Calculated properties

| compound | space group | method | theoretical band gap [eV] | measured |
|---|---|---|---|---|
| zinc-blende ZnS | F-43m | DD-RSH-CAM with spin-orbit coupling | 4.05 | band gap = 3.84 eV (β, zincblende) |
| AgCuHgSiS4 | I-4 | HSE | 1.46 | - |
| Si2Se | Cmcm | HSE | 0.50 | - |
| Ag2CdSiTe3S | Cm | r²SCAN+rVV10 | 0.72 | - |
| zinc fluosilicate | R-3 | r²SCAN+rVV10 | 6.84 | - |
| Ga7Ru(BF4)8 | P1 | r²SCAN0 | 4.06 | - |
| Mg5Rh3 | I4/mmm | r²SCAN | 0.00 | - |
| MgCr2S4 | C2/m | r²SCAN | 1.45 | - |
| aluminum orthoarsenate | I-4 | HSE | 6.64 | - |
| Li6Pt2Cu | R-3m | r²SCAN | 0.00 | - |
| KCuO | Cmcm | an optimally tuned hybrid with spin-orbit coupling | 3.27 | - |
| FeMo7(P2O7)8 | P-1 | r²SCAN+U | 1.09 | - |